DFT results

(100) Sr6Ga2O8(NH2)F surface (C2)
functional: r²SCAN
surface energy: 0.82 J/m²

tantalum diantimonide (TaSb2) (C2/m), (20-1) surface
functional: r²SCAN
surface energy: 0.80 J/m²

(100) BiHgO2Cl surface (C2/m)
functional: r2SCAN+D4
remark: perhaps lowered by a distortion
surface energy: 0.53 J/m²

NbNi2Cu (I4/mmm), (101) surface, no spin
functional: r²SCAN
surface energy: 2.38 J/m²